LiBH$_4$ [No. 40], neutral Li-site vacancy, 48 atoms/cell
functional: DD-PBE0
remark: doubtful
net magnetic moment of the simulation cell (spin only): 1 Bohr magnetons

calcium iridium indium nitride (Ca$_2$IrInN) [No. 123], Mn dopant on an Ir site, substitution level 1/6
functional: HSEsol
remark: doubtful
net magnetic moment of the simulation cell (spin only): 3.955 Bohr magnetons

Heusler MnCo2Si [Fm-3m], Sb substituting for Si, 1 in 8
functional: DFT (LDA)
remark: doubtful: the smearing may have much effect on the result
net magnetic moment of the simulation cell (spin only): 40.1 Bohr magnetons

aluminum oxide (Al$_2$O$_3$) [No. 60], Te dopant on an Al site, substitution level 1/16
functional: r2SCAN+D3(BJ)
net magnetic moment of the simulation cell (spin only): 1 Bohr magnetons
max. atomic spin moment m$_s$: 0.215 Bohr magnetons

ordered Mg$_{0.5}$Zn$_{0.5}$S$_{0.625}$Te$_{0.375}$ [No. 156], Bi dopant on a Te site (site 3 of 3), substitution level 1/9
functional: DFT-HSE06
remark: doubtful
net magnetic moment of the simulation cell (spin only): 0.000 Bohr magnetons
max. atomic spin moment m$_s$: 0.000 Bohr magnetons

NaScAg2Cl6 [R3], Hg substituting for Ag (site 2 of 2), 1 in 8
functional: MS1
net magnetic moment of the simulation cell (spin only): 0.995 Bohr magnetons
max. atomic spin moment m$_s$: 0.416 Bohr magnetons

intermetallic LaPtNiAl [No. 160], Fe dopant on an Al site, substitution level 1/8
functional: DFT-PBEsol
remark: doubtful
net magnetic moment of the simulation cell (spin only): 2.643 Bohr magnetons

Al6As5Sb [P3m1], Ti substituting for Al (site 6 of 6), 1 in 24
functional: DFT-r2SCAN
net magnetic moment of the simulation cell (spin only): 1 Bohr magnetons
max. atomic spin moment m$_s$: 0.785 Bohr magnetons